Calculated properties

At the r2SCAN+rVV10 level, the reaction Hf-O + NH3 → Hf-NH2 + H-O of one molecule with one Hf-O bond in amorphous phase of Hf$_2$Si$_2$O$_5$N$_2$ (product of attack on Hf with 6 O ligands, at one bond of length 2.02 Å selected for a low TS, leaving O attached to 2 Hf at 104° relative to the bond) (remark: a learned potential made the glass; other bonds change too) shows a partial charge of the attacked hafnium from Bader analysis of 2.65 e, a Bader charge on the leaving O atom of -1.32 e, a QTAIM charge of the molecule's N atom of -1.41 e and a Bader charge of the transferred hydrogen of 0.63 e.